Simulation summary

| crystal | symmetry | case | theory | remark | A(⁹¹Zr) principal value (smallest in magnitude) [MHz] | A(⁹¹Zr) principal value (middle in magnitude) [MHz] | ⁹¹Zr principal hyperfine coupling constant of largest magnitude [MHz] |
|---|---|---|---|---|---|---|---|
| monoclinic zirconium oxide | P2_1/c, No. 14 | Ga_{Zr}-V_{O} pair, charge 0, spin 1/2, on the O site with 3 Zr at a mean 2.09 Å, about C1 symmetry, nucleus: Zr with 6 O at 2.04 to 2.26 Å, with the most spin | HSE06 | hardly checked against measurements for such a metal; this charge is never the stable one; much of the isotropic part may be the PAW potential's error; the isotropic part is numerically unsure by about 3 MHz; the orbital term is left out, and may be large; the isotropic part lacks core polarization | -56.9 | -67.2 | -102 |